Simulation summary

r2SCAN+rVV10 predicts that LiCeEuSe3 (Cmcm) has a Vzz(Li) of 0.033 ×10²¹ V/m², an EFG asymmetry parameter η at the Li site of 0.66, an absolute value of the nuclear quadrupole coupling constant of lithium of 0.032 MHz, a highest nuclear quadrupole resonance frequency of lithium of 0.017 MHz, a Vzz(Eu) of -8.00 ×10²¹ V/m² and an EFG asymmetry parameter η at the Eu site of 0.52.